We ran r2SCAN+rVV10 on RbGdZnS3 [Cmcm] and found that its electric field gradient Vzz at Rb is 1.63 ×10²¹ V/m², its EFG asymmetry parameter η at the Rb site is 0.50, its Rb quadrupolar coupling constant CQ (absolute value) is 5.27 MHz, its position of the highest-frequency peak in the rubidium NQR spectrum is 2.74 MHz, its electric field gradient Vzz at Gd is 7.84 ×10²¹ V/m² and its EFG asymmetry parameter η at the Gd site is 0.40. When Y(SeO₄)F [C2/m] is calculated with r2SCAN, the electric field gradient Vzz at Y is -5.04 ×10²¹ V/m², the EFG asymmetry parameter η at the Y site is 0.16, the electric field gradient Vzz at Se is -4.11 ×10²¹ V/m², the EFG asymmetry parameter η at the Se site is 0.75, the electric field gradient Vzz at F is 3.23 ×10²¹ V/m² and the EFG asymmetry parameter η at the F site is 0.33. When Pd₃Bi [Pmmn] is calculated with r2SCAN, the electric field gradient Vzz at Bi is -2.99 ×10²¹ V/m², the EFG asymmetry parameter η at the Bi site is 0.90, the Bi quadrupolar coupling constant CQ (absolute value) is 30.6 MHz and the position of the highest-frequency peak in the bismuth NQR spectrum is 4.74 MHz. We ran r2SCAN+rVV10 on TaTcS₄ [Pm] and found that its electric field gradient Vzz at Ta is -21.4 ×10²¹ V/m², its EFG asymmetry parameter η at the Ta site is 0.43, its Ta quadrupolar coupling constant CQ (absolute value) is 1644 MHz, its position of the highest-frequency peak in the tantalum NQR spectrum is 346 MHz, its electric field gradient Vzz at Tc is 11.2 ×10²¹ V/m² and its EFG asymmetry parameter η at the Tc site is 0.07. We ran r2SCAN+U on ZnNi₇Fe₁₆O₃₂ [P1] and found that its electric field gradient Vzz at Zn is -1.56 ×10²¹ V/m², its EFG asymmetry parameter η at the Zn site is 0.61, its Zn quadrupolar coupling constant CQ (absolute value) is 4.61 MHz and its position of the highest-frequency peak in the zinc NQR spectrum is 1.30 MHz. We ran r2SCAN+rVV10 on Fr₄K₂BiSb [P6̄m2] and found that its electric field gradient Vzz at Bi is 7.48 ×10²¹ V/m², its EFG asymmetry parameter η at the Bi site is 0.00, its Bi quadrupolar coupling constant CQ (absolute value) is 76.3 MHz, its position of the highest-frequency peak in the bismuth NQR spectrum is 12.7 MHz, its electric field gradient Vzz at Sb is 2.27 ×10²¹ V/m² and its EFG asymmetry parameter η at the Sb site is 0.00. When NiCo₅Te₈ [F4̄3m] is calculated with r2SCAN, the electric field gradient Vzz at Ni is 0.00 ×10²¹ V/m². When NiCu₃ [P4/mmm] is calculated with r2SCAN, the electric field gradient Vzz at Ni is -1.36 ×10²¹ V/m², the EFG asymmetry parameter η at the Ni site is 0.00, the Ni quadrupolar coupling constant CQ (absolute value) is 5.32 MHz and the position of the highest-frequency peak in the nickel NQR spectrum is 2.66 MHz. When Nd₂MgNi₂ [P4/mbm] is calculated with r2SCAN, the electric field gradient Vzz at Mg is 0.69 ×10²¹ V/m², the EFG asymmetry parameter η at the Mg site is 0.00, the Mg quadrupolar coupling constant CQ (absolute value) is 3.31 MHz, the position of the highest-frequency peak in the magnesium NQR spectrum is 0.993 MHz, the electric field gradient Vzz at Ni is 3.65 ×10²¹ V/m² and the EFG asymmetry parameter η at the Ni site is 0.11. We ran r2SCAN on MgRuSb [P4/nmm] and found that its electric field gradient Vzz at Mg is -0.54 ×10²¹ V/m², its EFG asymmetry parameter η at the Mg site is 0.00, its Mg quadrupolar coupling constant CQ (absolute value) is 2.61 MHz, its position of the highest-frequency peak in the magnesium NQR spectrum is 0.784 MHz, its electric field gradient Vzz at Ru is 0.79 ×10²¹ V/m² and its EFG asymmetry parameter η at the Ru site is 0.00. When SrAl₁₂ [I4/mmm] is calculated with r2SCAN, the electric field gradient Vzz at Sr is 0.20 ×10²¹ V/m², the EFG asymmetry parameter η at the Sr site is 0.00, the Sr quadrupolar coupling constant CQ (absolute value) is 1.50 MHz and the position of the highest-frequency peak in the strontium NQR spectrum is 0.250 MHz. We ran r2SCAN+rVV10 on Sr₂CdAsP [Cmc2₁] and found that its electric field gradient Vzz at P is -5.11 ×10²¹ V/m² and its EFG asymmetry parameter η at the P site is 0.60. When CrSnGeO₆ [P4₂nm] is calculated with r2SCAN+U, the electric field gradient Vzz at Cr is -9.61 ×10²¹ V/m², the EFG asymmetry parameter η at the Cr site is 0.28, the Cr quadrupolar coupling constant CQ (absolute value) is 34.8 MHz, the position of the highest-frequency peak in the chromium NQR spectrum is 17.7 MHz, the electric field gradient Vzz at Sn is 5.97 ×10²¹ V/m² and the EFG asymmetry parameter η at the Sn site is 0.04. When Zr₂Rh₅Ir [Pbam] is calculated with r2SCAN, the electric field gradient Vzz at Zr is 0.63 ×10²¹ V/m², the EFG asymmetry parameter η at the Zr site is 0.09, the Zr quadrupolar coupling constant CQ (absolute value) is 2.66 MHz and the position of the highest-frequency peak in the zirconium NQR spectrum is 0.797 MHz. We ran r2SCAN on KLi₄NbO₅ [P1̄] and found that its electric field gradient Vzz at K is -2.26 ×10²¹ V/m², its EFG asymmetry parameter η at the K site is 0.98, its K quadrupolar coupling constant CQ (absolute value) is 3.30 MHz, its position of the highest-frequency peak in the potassium NQR spectrum is 1.90 MHz, its electric field gradient Vzz at Nb is 13.4 ×10²¹ V/m² and its EFG asymmetry parameter η at the Nb site is 0.29. We ran r2SCAN on L12 Cu₃Au and found that its electric field gradient Vzz at Cu is 1.79 ×10²¹ V/m², its EFG asymmetry parameter η at the Cu site is 0.00, its Cu quadrupolar coupling constant CQ (absolute value) is 9.50 MHz, its position of the highest-frequency peak in the copper NQR spectrum is 4.75 MHz and its electric field gradient Vzz at Au is 0.00 ×10²¹ V/m².